Computed values

Formula  Space group  System  Theory  Remark  Result
hydroxyl-terminated wurtzite ZnO(0001) with bridging OH at a surface density of 5.6 nm⁻²  -  C atom (bonded to 3 H and N; one of 2 alike) of intact adsorbed SiMe3(NMe2), 0.92 nm⁻² coverage  r2SCAN ΔSCF on r2SCAN+rVV10 geometries  its lab check passed, but had no case like this; the slab has an unscreened polarization field; the slab's own field lowers the top's lines by roughly 0.2 eV against the substrate's; a bond of the surface opens  binding energy Eb of the carbon 1s level with respect to the vacuum level of the surface without adsorbates (calibrated to one measured line) 289.32 eV
the gas-phase abstraction Hf(CH3O)4 + Cl → Hf(CH3O)3(HCHO) + HCl  -  -  ωB97X-D3(BJ)  -  length of the reacting C–H bond in the first reactant 1.10 Å; Mayer's bond order for the reacting carbon-hydrogen bond in the first-listed reactant 0.98; q(Hf) (Hirshfeld, reactant 1) 0.88 e; Hirshfeld charge q(C) at the first reactant's reaction site -0.03 e
PtAl2  Fm-3m  free-standing 1.08 nm thick (100) film, 7 atomic layers, both faces Al-terminated, 300 K, current along [011]  r2SCAN  not checked against measurements  conductance per unit width in the ballistic limit 9.90 G₀/nm; specific ballistic conductance Gb/A 0.709 ×10¹⁵ S/m²; area-normalized ballistic conductance relative to bulk 0.796; electrical conductivity normalized to the bulk value for the same constant relaxation time 0.647
monoclinic ZrO2  -  Sc–N defect pair (ScZr–NO), charge +1, spin 1/2, on the O site with 3 Zr at a mean 2.09 Å, about C1 symmetry, nucleus: N with 1 O at 1.38 Å, 1 Sc at 2.13 Å and 1 Zr at 2.25 Å, part of the defect and with the most spin  HSE06  -  smallest-magnitude principal value of the ¹⁴N hyperfine tensor -6.87 MHz; nitrogen-14 hyperfine interaction tensor eigenvalue with the middle absolute value -9.64 MHz; largest-magnitude principal component of the nitrogen-14 hyperfine interaction 112 MHz; core contribution to A_iso(¹⁴N) -40.0 MHz
Ir(100) + 13.6 O/nm² (adsorbed on the bare surface)  -  reaction 1/2 O2(g) → O(surface), 1.18 nm² surface cell  rev-vdW-DF2//r2SCAN+rVV10  r2SCAN+rVV10 missed its lab check  ΔEr averaged over coverage from 0 to this value -1.72 eV; average reaction energy from 10.2 per nm² to this coverage -1.41 eV
ScI3/Al3Sc(111) adsorption system (Al/Sc-terminated, 8.6 CH3/nm² preadsorbed)  -  surface cell area 1.16 nm²  rev-vdW-DF2  -  net Bader charge of the adsorbate -0.07 e; Δφ on adsorption 1.20 eV; highest adsorbate normal-mode frequency (harmonic approximation) 294 cm-1
2H-MoTe2 (P63/mmc) with Sb on 2.08% of the Te sites (5.4×10²⁰ cm⁻³)  -  bulk layered crystal, periodic array of neutral dopants, at the undoped r2SCAN+rVV10 lattice, no spin-orbit coupling  HSE06 on r2SCAN+rVV10 geometries  not checked against measurements  shift caused by doping in the lowest of the levels split from the top of the valence band -0.333 eV; VBM spectral weight (lowest split component) 12 %; change in energy with doping of the next-to-lowest level arising from valence band edge splitting 0.122 eV; second-lowest-sublevel spectral weight of the split valence band edge Ev 88 %
bare GeO2(110) in the rutile structure  -  ordered monolayer of the amine C12H27N (R-NH2 → RNH2*, R = dodecyl), grafting density 3.74 molecules/nm², 2 per simulation cell  optB88-vdW on rev-vdW-DF2 geometries  not checked against measurements; sensitive to the slab's thickness  ΔE_rxn per molecule (vs uncoated surface + gas, negative if favourable) -2.88 eV
low-cristobalite SiO2 (101) facet terminated by single silanols at 4.9/nm²  -  surface O atom (bonded to Si, and to Si of the adsorbate; 0.1 Å below the adsorbate-free surface's top heavy atom; one of 2 alike) beside the adsorbed product of the step O-H* + O-SiCl3* → (O)2SiCl2* + HCl (earlier: SiCl4 binds at O-H and loses Cl as HCl), 0.61 nm⁻² coverage  r2SCAN on r2SCAN+rVV10 geometries  the product may have lower forms  net Bader charge of the oxygen atom in the ground state -1.61 e; O Bader charge (core-hole state, incl. hole charge) -0.90 e
oxygen vacancy near the interface of silicon (110) with SiO2  -  a-SiO2 side, 2.4 Å from interface 1, site with 2 Si nearest neighbors  HSE06  one site in one model; a metastable level; not converged with the cell's size; this method missed its lab check; includes rebonding  ΔQ (+2/+1) 10.6 amu^½ Å
HfZrO4  No. 7  Fe on the Hf site (FeHf), spin state with total moment 4 μB for defect charge +2 and 5 μB for defect charge +1, metastable form of the defect at charge +1  HSE06  the same atoms are lower as another defect; a lower electronic state was found; the host also self-traps holes; such energies were too low in their lab check  vertical absorption energy for exciting a valence band electron to the defect at charge +2 1.91 eV
bare AlN(10-10)  -  Cl atom (in Cl2HSi; bonded to Si) of reacted SiHCl3 (split into Cl2HSi (on Al and N) and Cl (on Al)), coverage 1.08 per nm²  PBEsol ΔSCF on r2SCAN+rVV10 geometries  its lab check passed, but had no case like this; other products may be lower  binding energy Eb of the chlorine 2p3/2 level with respect to the vacuum level of the surface without adsorbates (calibrated to one measured line) 204.80 eV